Computed values

N_O defect in a-In-Ga-O (In/Ga = 1/5), at an O site originally bonded to Ga at 1.84 Å, Ga at 1.84 Å, Ga at 1.92 Å, Fermi level at the conduction band minimum, against ½N2 and ½O2 by HSE06 (relaxed in HSE06) (remark: a learned potential made the glass; not checked against measurements, and a related check on crystals missed; one site in one model) -> energy required to form the defect in charge state 0 4.28 eV, energy required to form the defect in charge state -1 3.06 eV
cassiterite (SnO2), Ru interstitial, with the pure elements as reservoirs by r²SCAN with HSE06 band edges (remark: a lower state may be missing; an unsure finite-size correction; not checked against measurements) -> E_form (EF at midgap) 1.45 eV, q minimizing the formation energy E_f(q) at EF = Eg/2 above the VBM 3 e
gas-phase dissociation AlCl2(hfac) → AlCl(hfac) + Cl, hfac: hexafluoroacetylacetonato by ωB97M-V//ωB97X-D3(BJ) (remark: not checked against measurements) -> dissociation energy at 0 K 4.51 eV
periodic stack of TiO2 and GeO2 (001) layers sharing one rutile lattice, 5 and 1 cation planes in turn, stress-free, space group C2/m, the ideal rutile cell's axes a ≤ b by LDA (remark: not checked against measurements) -> cell parameter a 4.526 Å, b-axis lattice constant 4.526 Å, cell parameter along the c axis 2.914 Å, V_cell/Z 29.85 Å³, greatest deviation of any interaxial angle from 90° 0.1 deg
MoSi2 (space group I4/mmm), C11b structure, in uniaxial strain normal to (110), lateral lattice held by r²SCAN (remark: past the first instability in r2SCAN) -> length of the most stretched Mo–Si bond at 12% tensile strain 2.842 Å, length of the most stretched Mo–Si bond at 15% tensile strain 2.902 Å, length of the most stretched Mo–Si bond at 18% tensile strain 2.964 Å, length of the most stretched Mo–Si bond at 21% tensile strain 3.025 Å, length of the most stretched Mo–Si bond at 24% tensile strain 3.087 Å, length of the most stretched Mo–Si bond at 27% tensile strain 3.149 Å
Ir, pair made of substitutional vanadium and the vacancy, in the lowest form on its migration path by r²SCAN (remark: a rival form or path lies close; the same calculation in PBEsol missed its lab check) -> algebraically smallest eigenvalue of Pij, the elastic dipole tensor (positive if the crystal expands) -16.2 eV, median of the three elastic dipole tensor eigenvalues (positive when the crystal tends to expand) -16.2 eV, elastic dipole tensor, max. principal value (> 0 for expansion) -15.5 eV
amorphous InGaZnO4, O atom (bonded to 3 In and 1 Zn; to 2 In and 1 Zn without the defect; 2.51 Å from the defect) at interstitial H (charge -1; as H on metal; nearest metals In at 1.9 Å, In at 2.2 Å, Ga at 2.6 Å, Ga at 2.6 Å and Zn at 2.8 Å) by HSE06 on r²SCAN geometries (remark: such values missed their lab check; a learned potential made the glass; usually not the lowest form at this charge) -> ¹⁷O NMR quadrupolar coupling parameter C_Q 2.05 MHz
gallium zinc oxide (amorphous, 1 Ga per 2 Zn), Zn atom (bonded to 5 O; to 4 O without the defect; 2.45 Å from the defect) at interstitial H (charge -1; as a hydroxyl; nearest metals Zn at 2.3 Å, Zn at 2.4 Å, Ga at 2.6 Å, Ga at 2.6 Å and Ga at 2.9 Å) by r²SCAN (remark: not checked against measurements; a learned potential made the glass; metals trap two of the electrons, and in HSE06 such forms are almost never as stable as charge +1; without the cell's charged background, about 0.2 eV higher per unit of positive charge; with the core hole its sign may differ) -> ΔEB(Zn 1s, initial state) with respect to the pristine-film Zn average -0.20 eV, initial-state contribution to the Zn 1s binding energy shift, referenced to the same atom with no defect present -0.47 eV